Calculated properties

Q: What does r²SCAN give for Ru substituting for Al at the coincidence interface of Al3Sc(111) with Ru(0001) (substitution at the most open Al site, coverage one solute per 0.87 nm², 3:13 surface-cell coincidence, twist 16.1°, Ru strained 2.7%/2.7%) (remark: not checked against measurements; an idealized interface, with no sites tried inside the Ru)?
A: The solute segregation energy, referenced to a substitutional site in bulk Al3Sc (negative values favour segregation) is 0.22 eV.